* ordered NiGe₀.₅Si₀.₅ (Pmm2), (001) biaxial strain, ε = +2%: DFT (PBEsol) density of states N(E) averaged over approximately EF ± 0.2 eV 0.317 states/eV per atom, Fermi velocity averaged over the Fermi surface 5.708 10⁵ m/s, mean in-plane stress σ∥ (positive = tensile) 4.936 GPa
* Ti₂PdAg (Pmm2): DFT (PBEsol) density of states N(E) averaged over approximately EF ± 0.2 eV 1.185 states/eV per atom, Fermi velocity averaged over the Fermi surface 2.517 10⁵ m/s, near-EF spin polarization 4.44 %, largest single-site spin moment (m_max) 0.077 μB
* AuBSe₂ (P3m1), (0001) biaxial strain, ε = -4.5%: DFT (PBEsol) density of states N(E) averaged over approximately EF ± 0.2 eV 0.207 states/eV per atom
* Mg₂SbTe₂ (P6₃/mmc): optB88-vdW (remark: doubtful) density of states N(E) averaged over approximately EF ± 0.2 eV 0.845 states/eV per atom
* ordered TiS₁.₅Se₀.₅ (P3m1), constrained to the Mo₂S₃Se lattice: DFT (PBEsol) density of states N(E) averaged over approximately EF ± 0.2 eV 0.391 states/eV per atom
* TiWCo₄ (F4̄3m): SCAN density of states N(E) averaged over approximately EF ± 0.2 eV 0.756 states/eV per atom, near-EF spin polarization 10.83 %, largest single-site spin moment (m_max) 1.475 μB
* Ag₃Cu₃Sn₂ (Pmm2), (001) in-plane biaxial strain of +2%, no out-of-plane cell relaxation: DFT (r2SCAN) density of states N(E) averaged over approximately EF ± 0.2 eV 0.262 states/eV per atom, mean in-plane stress σ∥ (positive = tensile) 3.684 GPa
* Hf2MnNi (P4/mmm), on the lattice of Hf2RuNi: rSCAN density of states N(E) averaged over approximately EF ± 0.2 eV 0.605 states/eV per atom, Fermi velocity averaged over the Fermi surface 4.030 10⁵ m/s
* Ge₆O (P3̄1m): DFT (r2SCAN) (remark: doubtful: the k-mesh, or the interpolation on it, may be too coarse) density of states N(E) averaged over approximately EF ± 0.2 eV 0.469 states/eV per atom
* TaVSe₅ (I4mm), under an applied pressure of 2 GPa: DFT (PBEsol) density of states N(E) averaged over approximately EF ± 0.2 eV 0.631 states/eV per atom
* LaNiZnSi (Cmmm): DFT (PBE) density of states N(E) averaged over approximately EF ± 0.2 eV 0.778 states/eV per atom
* simple cubic Bi (Pm-3m): PW91 density of states N(E) averaged over approximately EF ± 0.2 eV 0.554 states/eV per atom, Fermi velocity averaged over the Fermi surface 16.67 10⁵ m/s
* La₂PdCuSb₄ (P4̄m2), (001) biaxial strain, ε = -3%: DFT (PBEsol) density of states N(E) averaged over approximately EF ± 0.2 eV 0.475 states/eV per atom, E_strain 14.46 meV/atom, mean in-plane stress σ∥ (positive = tensile) -3.316 GPa
* fcc copper, under an applied pressure of 6 GPa: BLYP density of states N(E) averaged over approximately EF ± 0.2 eV 0.286 states/eV per atom, Fermi velocity averaged over the Fermi surface 11.56 10⁵ m/s
* CdSnTe₂ (P6̄m2): rVV10 density of states N(E) averaged over approximately EF ± 0.2 eV 0.351 states/eV per atom
* In₂CdO₄ (I4/mmm), under an applied pressure of 4 GPa: DFT (PBEsol) density of states N(E) averaged over approximately EF ± 0.2 eV 0.084 states/eV per atom
* MnCo7 (P4/mmm): DFT (PBEsol) density of states N(E) averaged over approximately EF ± 0.2 eV 1.288 states/eV per atom, near-EF spin polarization -61.73 %, largest single-site spin moment (m_max) 2.801 μB
* ScZn3C2 (P6/mmm): DFT (PBE) (remark: doubtful) density of states N(E) averaged over approximately EF ± 0.2 eV 0.429 states/eV per atom
* MoReSe₄ (P6̄m2): PBE+D3(BJ) density of states N(E) averaged over approximately EF ± 0.2 eV 0.566 states/eV per atom
* AuB₃P₃ (Pm): SCAN density of states N(E) averaged over approximately EF ± 0.2 eV 0.154 states/eV per atom
* NbZr₂O₆ (I4/mmm), (110) biaxial strain, ε = +2.4%: LAK density of states N(E) averaged over approximately EF ± 0.2 eV 0.555 states/eV per atom
* NbMoS₄ (P6̄m2): GFN1-xTB (tight binding) density of states N(E) averaged over approximately EF ± 0.2 eV 0.743 states/eV per atom
* BaRh₂ (Fd3̄m): DFT-LDA density of states N(E) averaged over approximately EF ± 0.2 eV 1.299 states/eV per atom
* Li₂InAs (P6₃/mmc), under an applied pressure of 2 GPa: DFT-LDA density of states N(E) averaged over approximately EF ± 0.2 eV 0.397 states/eV per atom
* NaNiSe₂ (C2/c), (001) biaxial strain, ε = +1%: DFT (PBEsol) density of states N(E) averaged over approximately EF ± 0.2 eV 0.700 states/eV per atom, E_strain 0.769 meV/atom, mean in-plane stress σ∥ (positive = tensile) 0.632 GPa
* MoAg (Cmmm): TPSS density of states N(E) averaged over approximately EF ± 0.2 eV 0.724 states/eV per atom, Fermi velocity averaged over the Fermi surface 5.434 10⁵ m/s
* VZrTi₂N₄ (C2/m): DFT (r2SCAN) density of states N(E) averaged over approximately EF ± 0.2 eV 0.341 states/eV per atom, near-EF spin polarization -17.62 %, largest single-site spin moment (m_max) 1.621 μB
* LaRhSn (P6̄2m): DFT (PBEsol) density of states N(E) averaged over approximately EF ± 0.2 eV 0.690 states/eV per atom
* WPCl (P-6m2): DFT-LDA density of states N(E) averaged over approximately EF ± 0.2 eV 0.636 states/eV per atom
* ordered Si₀.₅Ge₀.₅ (R3̄m), constrained to the SiSn lattice: WC (remark: doubtful) density of states N(E) averaged over approximately EF ± 0.2 eV 0.045 states/eV per atom
* ordered Ti₀.₅Zr₀.₅WSi₂ (Pmm2), constrained to the TiW₂TaSi₄ lattice: DFT (PBE) density of states N(E) averaged over approximately EF ± 0.2 eV 0.503 states/eV per atom
* rock-salt titanium mononitride: TPSS density of states N(E) averaged over approximately EF ± 0.2 eV 0.417 states/eV per atom, Fermi velocity averaged over the Fermi surface 7.152 10⁵ m/s